DFT results

Task: estimate the HSE result for MgSiO3 (Pbca).
Answer: calculated min. direct gap 6.77 eV
In the lab, MgSiO3 (Pbca) shows a band gap of 8.8 eV (enstatite, 300 K, normal-incidence specular reflectance).

Task: estimate the r²SCAN result for Hg6Cd30O36P (Cm) (no spin).
Answer: ρ_calc 8.56 g/cm^3, E_coh per atom 3.00 eV per atom and total DOS at the Fermi energy 0.06 per eV per atom

Task: estimate the r²SCAN result for RbCO (I4/mmm).
Answer: ρ_calc 3.40 g/cm^3, energy relative to the most stable decomposition products 353 meV/atom and E_coh per atom 4.64 eV per atom

Q: What does GGA-PBEsol give for the (11-22) surface of Ta5Si3N (P63/mcm)?
A: The electron work function is 4.33 eV.

Q: What does G0W0@r2SCAN give for GaSrAsO (P63mc)?
A: The one-shot GW band gap is 2.54 eV.

Task: estimate the r²SCAN result for an interstitial Al atom in TaHf2C3 (Pnma).
Answer: binding energy of an extra aluminum atom to the host lattice -6.61 eV, voltage on addition of one Al atom -2.20 V, effective volume of one added aluminum atom 19.4 Å³ and Δμ_tot of the cell upon incorporation of a single Al atom 0.00 μB

Task: estimate the r²SCAN result for HgAg2GeSe2S2 (C2).
Answer: magnetic moment per atom 0.00 μB per atom

Q: What does RPBE give for the (201) surface of Ti4Ce7O6Se12 (Cm)?
A: The *H2O adsorption energy ΔE from RPBE is -0.66 eV.

Q: What does r²SCAN give for the (001) surface of HfNiBi (Pmma) (no spin)?
A: The surface energy γ is 0.08 J m⁻².

Q: What does r²SCAN give for an interstitial Si atom in NbTi5C4 (C2/m)?
A: The binding energy of an extra silicon atom to the host lattice is -0.73 eV, the effective volume of one added silicon atom is 15.8 Å³ and the Δμ_tot of the cell upon incorporation of a single Si atom is -2.07 μB.

Task: estimate the DD-r2SCANH with spin-orbit coupling result for alpha-Ta2SrO6.
Answer: bandgap difference (lowest direct − fundamental, DD-r2SCANH) 0.00 eV

Q: What does r²SCAN give for NaCsS (P4/nmm)?
A: The calculated band gap E_g is 3.09 eV.

Q: What does r²SCAN give for TiFe5 (Cmmm)?
A: The magnetic moment per atom is 1.74 μB per atom.

Q: What does HSE give for Ga7SbB8F32 (I-42m)?
A: The calculated min. direct gap is 1.93 eV and the calculated band gap including spin-orbit coupling is 1.97 eV.

Task: estimate the HSE result for MgAgAs-type NiLuSb.
Answer: calculated band gap E_g 0.34 eV

Q: What does r2SCAN+rVV10 give for SnBiO2Cl (Cmcm)?
A: The ρ_calc is 7.28 g/cm^3 and the E_coh per atom is 4.05 eV per atom.